{"formula": "Y3GaO6", "sg": "#146", "xc": "MACE-MPA-0+D3(BJ) (machine-learned potential)", "incompressibility [GPa]": 147}
{"formula": "PbSiGe2", "sg": "#115", "xc": "r2SCAN", "remark": "doubtful: differences from other cells or methods may come from unequal k-meshes, smearings or other settings", "incompressibility [GPa]": 58}
{"formula": "FeCoPdNi", "sg": "Pmmm", "xc": "MACE-MPA-0 (machine-learned potential)", "incompressibility [GPa]": 181}
{"formula": "NbW", "sg": "#65", "xc": "r2SCAN", "incompressibility [GPa]": 244}